First-principles data

* Zn$_3$BaGeN$_4$ (#8): Meep, on r²SCAN with the gap of HSE06 wire-grid PER at 193 nm 36.9 dB, 193 nm transmittance as a wire-grid polarizer 23 %
* AlNbO4 (I41md): Meep, on r²SCAN with the gap of HSE06 wire-grid PER at 193 nm 33.7 dB, 193 nm transmittance as a wire-grid polarizer 26 %
* Ag$_2$SiS$_3$ (#36): Meep, on r²SCAN with the gap of HSE06 wire-grid PER at 193 nm 34.9 dB, 193 nm transmittance as a wire-grid polarizer 25 %
* La2AsBr2 (R-3m, rhombohedral): Meep, on r²SCAN wire-grid PER at 193 nm 31.8 dB, 193 nm transmittance as a wire-grid polarizer 27 %
* Zn$_2$CdSe$_2$Br$_2$ (#115): Meep, on r²SCAN with the gap of HSE06 wire-grid PER at 193 nm 37.3 dB, 193 nm transmittance as a wire-grid polarizer 24 %
* In4GaN5 (Pna21): Meep, on r²SCAN+rVV10 with the gap of HSE06 wire-grid PER at 193 nm 44.5 dB, 193 nm transmittance as a wire-grid polarizer 27 %
* Ca7Pd3O12 (C2), gap: HSE06, wavelength: 193, period: 100, width: 30, height: 150: an index that was given by hand (remark: a lower bound, with an index that was given by hand) wire-grid PER at 193 nm 64.4 dB
* Ca2TeIBr (R3m), gap: HSE06, wavelength: 193, period: 100, width: 30, height: 150: Meep, on r²SCAN+rVV10 with the gap of HSE06 wire-grid PER at 193 nm 36.1 dB, 193 nm transmittance as a wire-grid polarizer 24 %